With r²SCAN, we obtain for the (100) facet of LaRhAsF [P4/nmm, tetragonal] (12.0 Å thick layer) a work function Φ of 3.5 eV.
Calculations on the (11-20) facet of LuCuSi [P63/mmc, hexagonal] (6.1 Å thick layer) with PBEsol yield a work function Φ of 4.4 eV.
With r²SCAN, we obtain for a (101) surface slab of W2Mo (~12 Å thick ({310} of the parent cubic lattice), outermost W replaced by Cr) (remark: doubtful) a work function Φ of 4.2 eV.
Calculations on the (010) facet of Mg2CuNiGe2 [Ibam, orthorhombic] (12.3 Å thick layer) with r²SCAN+rVV10 yield a work function Φ of 3.8 eV.